First-principles data

Within B3LYP-D4/C-PCM with no outer waters, [Mn(C6H4O2)2(H2O)]²⁻ dissolved in water (distorted trigonal bipyramidal, sextet, ligand bound by 4 phenolic O; ligand, in any protonation state: catecholate) is found to have a shortest bond length from Mn to the ligand's phenolic O of 2.076 Å, a longest bond length from Mn to the ligand's phenolic O of 2.156 Å and a bond length from Mn to water of 2.469 Å.